Computed values

We ran rev-vdW-DF2 on r2SCAN+rVV10 geometries on one Kr atom in amorphous phase of SnO2 (at one cell's bottleneck, in a ring of 5 Sn and 5 O atoms, centred 1.64 Å from the nearest atom of the undisturbed glass, closest contact Kr to O 2.59 Å) (remark: not checked against measurements; a learned potential made the glass; bonds of the glass change) and found that its E_a for permeation (highest transition state on the easiest route through the glass vs. the free gas) is 4.85 eV and its diffusion barrier (highest point on the lowest-barrier path through the glass, relative to the lowest-energy site) is 3.17 eV.

When one N2 molecule in amorphous GeSe2 (at one cell's bottleneck, centred 2.51 Å from the nearest atom of the undisturbed glass, closest contact N to Se 2.97 Å) is calculated with rev-vdW-DF2 on r2SCAN+rVV10 geometries (remark: not checked against measurements; a learned potential made the glass), the E_a for permeation (highest transition state on the easiest route through the glass vs. the free gas) is 0.68 eV and the diffusion barrier (highest point on the lowest-barrier path through the glass, relative to the lowest-energy site) is 0.91 eV.

When one NH3 molecule in amorphous phase of TiSi2O6 (at one cell's bottleneck, in a ring of 3 Ti, 6 Si and 9 O atoms, centred 2.25 Å from the nearest atom of the undisturbed glass, closest contact H to O 1.79 Å) is calculated with rev-vdW-DF2 on r2SCAN+rVV10 geometries (remark: not checked against measurements; a learned potential made the glass; bonds of the glass change; counted from a lower form of the glass; a lower path may be missing), the E_a for permeation (highest transition state on the easiest route through the glass vs. the free gas) is 0.48 eV and the diffusion barrier (highest point on the lowest-barrier path through the glass, relative to the lowest-energy site) is 1.70 eV.